We ran r2SCAN on Ge on Si's site next to Sn on Si's site in α-quartz SiO2 [P3221] (net spin 1 μB at charge -1 and 0 μB at charge -2) (remark: the same atoms are lower as another defect; such barriers missed their lab check, and real ones can be far lower) and found that its ΔE$_b$ for electron capture, q = -1 (classical, from potential energy curves along the configuration coordinate) is 0.02 eV and its electron capture barrier from Marcus theory (initial charge state -1) is 0.02 eV.